Simulation summary

Sc$_2$MnFeAu$_8$ [No. 139] by LDA (remark: doubtful: it includes the strain energy of another functional's geometry) → E$_{form}$ -0.31 eV/atom
PbSiC3 [R-3m] by r2SCAN+rVV10 → E$_{form}$ 0.99 eV/atom